Crystal	Space group	Case	Method	Remark	Impurity–vacancy binding energy (positive if attractive) [eV]
RuAl	Pm-3m	Ti migration by the vacancy mechanism, on Al's site, paired with a vacancy of Al	PBEsol on r2SCAN geometries	not checked against measurements; the vacancy wasn't relaxed in its final electronic state	-0.08
NiAl	Pm-3m	Pt migration by the vacancy mechanism, on Al's site, paired with a vacancy of Al	RPBE on r2SCAN geometries	not checked against measurements	0.36